formula; system; functional; remark; initial-state O 1s binding-energy shift (relative to its element's mean in the defect-free film) [eV]; initial-state O 1s binding-energy shift (relative to the same atom without the defect) [eV]
InGaZnO4 (amorphous); "O atom (bonded to 2 In, 1 Ga and 1 Zn; 3.07 Å from the defect) at interstitial H (charge +1; as a hydroxyl; nearest metals In at 2.5 Å, Ga at 2.6 Å, Ga at 2.7 Å, Zn at 2.7 Å and In at 3.0 Å)"; r2SCAN; "not checked against measurements; a learned potential made the glass; without the cell's charged background, about 0.2 eV higher per unit of positive charge; with the core hole its sign may differ"; 0.39; 0.08